Simulation summary

Task: estimate the HSE06 result for the complex formed by a substitutional Sc impurity at the Hf site and a substitutional Si impurity at the Hf site (ScHf–SiHf) in ferroelectric orthorhombic hafnium oxide.
Answer: net spin moment (charge 0) 1 μB, net spin moment (charge -1) 0 μB, net spin moment (charge -2) 1 μB and net spin moment (charge -3) 0 μB

Task: estimate the HSE06 result for the complex formed by a substitutional Al impurity at the Ga site and a substitutional Al impurity at the Ga site (AlGa–AlGa) in beta-gallium oxide (#12).
Answer: net spin moment (charge 0) 0 μB